Calculated properties

Q: What does DFT-HSE06 give for Ag3Mg2USe6 in C2/m?
A: The computed E_gap is 1.41 eV.

Q: What does DFT-r2SCAN give for Y4CoAl in F-43m?
A: The mean atomic volume is 24.9 A^3/atom.

Q: What does DFT-r2SCAN give for LaTiGe3 in P63/mmc?
A: The rigidity modulus is 67.1 GPa, the Young's modulus (Y) is 163 GPa, the ν is 0.22, the density is 6.58 g cm⁻³, the bulk modulus (K) is 96.1 GPa and the universal anisotropic index is 0.05.

Q: What does r²SCAN+SOC give for Na2SnS2F2 in C2/m?
A: The valence-band spin splitting is 0.00 meV, the spin-splitting parameter α of the valence band is 0.00 eV Å, the magnitude of the conduction-band spin splitting is 0.00 meV and the CB spin-splitting coefficient α is 0.00 eV Å.

Task: estimate the DFT-r2SCAN result for La2Fe3Co in R-3m.
Answer: ε″ (interband, 3 eV) 20 and ε″ (interband, 5 eV) 7.0

Task: estimate the DFT-r2SCAN result for Mn5Si3-type Zr5Si3 in P63/mcm.
Answer: silicon electric field gradient (V_zz) 2.97 ×10²¹ V/m² and η_Q(Si) 0.65

Q: What does DFT-r2SCAN give for LaMg4Ru in Pmma?
A: The L* value is 80, the CIELAB a* is 0.00, the CIE 1976 b* coordinate is 1 and the CIELAB chroma C* is 1.

Task: estimate the DFT-r2SCAN result for Ca2Ni3PtSi4 in P-4m2.
Answer: ρλ product along the least favorable axis 50.6 ×10⁻¹⁶ Ω m²

Q: What does DFT-r2SCAN give for ScNb in P21/m?
A: The ρλ product along the least favorable axis is 30.6 ×10⁻¹⁶ Ω m².

Task: estimate the DFT-r2SCAN result for YThPt6 in P4/mmm.
Answer: Re(ε) at 633 nm 33 and imaginary part of the dielectric function at 633 nm 25

Task: estimate the r²SCAN+rVV10 result for NiAu2(CN)8·8H2O in P-1.
Answer: magnitude of the spin contribution to the nickel magnetic moment in the presence of SOC 1.69 Bohr magnetons and total spin magnetic moment with spin-orbit coupling 2.00 μB per formula unit

Task: estimate the r²SCAN+rVV10 result for C10H22O4 in P21/c.
Answer: electron effective mass along [101] 2.1 m_0, electron effective mass along the b axis 4.2 m_0 and effective mass m_n* for electrons 9° away from [10−1] 7.1 m_0

Q: What does DFT-r2SCAN give for LiMgTl in P63/mmc?
A: The width of the hyperbolic frequency range is 0.00 eV and the interband ε_2 averaged over 800–2500 nm is 43.

Task: estimate the DFT-r2SCAN result for Ca8Rh2Pd in Cm.
Answer: rhodium electric field gradient (V_zz) -5.96 ×10²¹ V/m², η_Q(Rh) 0.16, palladium electric field gradient (V_zz) 4.47 ×10²¹ V/m², η_Q(Pd) 0.76, magnitude of the Pd quadrupole coupling constant 71.4 MHz and highest-frequency Pd NQR line 19.6 MHz

Q: What does DFT-r2SCAN give for Cu3Se4 in C2/m?
A: The computed E_gap is 0.00 eV.

Q: What does DFT-r2SCAN give for Zr4Ir3Pt in Pm?
A: The plasma frequency is 3.41 eV, the rms Fermi velocity ⟨v_F²⟩^(1/2) is 3.26 ×10⁵ m/s, the ρλ is 15.2 ×10⁻¹⁶ Ω m², the smallest principal plasma frequency is 2.98 eV, the largest intraband plasma frequency is 3.78 eV and the figure of merit ρλ along the optimal transport axis is 12.1 ×10⁻¹⁶ Ω m².

Task: estimate the DFT-r2SCAN result for LaAg8Al4 in I4/mmm.
Answer: ε″ (interband, 3 eV) 9.1 and ε″ (interband, 5 eV) 5.1

Task: estimate the DFT-r2SCAN result for LuMoO4Br in P-1.
Answer: C45 1.2 GPa, C46 1.4 GPa and C56 5.7 GPa

Q: What does DFT-r2SCAN give for Dy12Mn5C15 in P-62m?
A: The orbital-resolved DOS at E_F for Dy 5d (eV⁻¹ per Dy atom) is 0.37, the orbital-resolved DOS at E_F for Mn 3d (eV⁻¹ per Mn atom) is 0.58 and the orbital-resolved DOS at E_F for C 2p (eV⁻¹ per C atom) is 0.13.

Q: What does DFT-r2SCAN give for Ta4W in I4/m?
A: The E_form is -0.05 eV/atom.

Task: estimate the DFT-r2SCAN result for Nb2CoRu5B2 in P4/mbm.
Answer: B 2p PDOS per atom integrated over occupied states 2.5 and boron 2p band centre (filled states only, Fermi level at zero) -4.57 eV

Task: estimate the DFT-r2SCAN result for Pd2As2O7 in C2/m.
Answer: hole eff. mass (b direction) 3.8 m_0, hole effective mass perpendicular to the ab plane 5.0 m_0 and hole effective mass along a 6.9 m_0

Q: What does DFT-r2SCAN give for Bi2W2O9 in Pbcn?
A: The C11 is 140 GPa, the C12 is 56.5 GPa, the C13 is 26.1 GPa, the C22 is 151 GPa, the C23 is 18.5 GPa and the C33 is 130 GPa.

Q: What does r²SCAN+U shifted to the HSE06 gap give for K3CuNi2F9 in C2/m?
A: The long-wavelength index of refraction is 1.49, the high-frequency dielectric constant ε_∞ is 2.23, the n(589 nm) is 1.50, the Δn(λ → ∞) is 0.034, the 589 nm birefringence is 0.038 and the reciprocal dispersive power is 65.